Computed values

crystal & symmetry & system & functional & remark & result \\
\hline
In2NAs & P3m1 & biaxial ε∥ = -1.5%, (10-10) plane & rSCAN & - & density of states within about 0.2 eV of the Fermi level 0.143 states/eV per atom \\
AlInLaGe2 & P3m1 & - & hybrid DFT (HSE06) & - & density of states within about 0.2 eV of the Fermi level 0.297 states/eV per atom \\
PbPtPO6 & P312 & in the unit cell of PtPbAsO6 & DFT (PBEsol) & - & density of states within about 0.2 eV of the Fermi level 0.729 states/eV per atom \\
ordered Ti0.5Hf0.5Ga3 & P4/mmm & in the unit cell of ScHfGa6 & hybrid DFT (HSE06) & doubtful & density of states within about 0.2 eV of the Fermi level 0.423 states/eV per atom \\
Ga2Au2GdSr & P-3m1 & - & hybrid DFT (HSE06) & - & density of states within about 0.2 eV of the Fermi level 0.428 states/eV per atom; spin polarisation near the Fermi level -12.72 %; largest spin moment on one atom 7.093 μB \\
In4NAs3 & Pmm2 & - & optB88-vdW & - & density of states within about 0.2 eV of the Fermi level 0.048 states/eV per atom \\
LiCu2P2 & I4/mmm & - & DFT (r2SCAN) & - & density of states within about 0.2 eV of the Fermi level 0.184 states/eV per atom \\
Cd2Sn2STe2Se & Pm & - & r2SCAN+rVV10 & - & density of states within about 0.2 eV of the Fermi level 0.153 states/eV per atom \\